First-principles data

Task: estimate the r2SCAN meta-GGA result for Al1 In7 Mg4 (space group P-3m1, #164).
Answer: CIELAB lightness 94, CIELAB red-green coordinate a* 0.00, CIELAB b* -1 and CIELAB chroma C* 1